With PET-OMat-S (machine-learned potential), we obtain for Nb₂WCrN₄ (#38) a volume of 10 Å3/atom.